When MgZn3Se2Te2 (space group Pmm2) is calculated with DFT-r2SCAN, the calculated Eg is 1.71 eV.
When MgPb2S2Se (space group P-3m1) is calculated with r2SCAN+rVV10, the cell volume per atom is 24.1 Å3/atom.